Q: What does DFT (r2SCAN) give for Ru<sub>2</sub>N [P4<sub>2</sub>/mnm]?
A: The formation energy is 0.4 eV per atom.

Q: What does PET-OMat-S (machine-learned potential) give for Ge<sub>2</sub>As<sub>2</sub>Te<sub>5</sub> [P-3m1] (ordered, space group P-3m1, 0% unlike pairs) (remark: doubtful: it includes the strain energy of another functional's geometry)?
A: The formation energy is 0.0 eV per atom.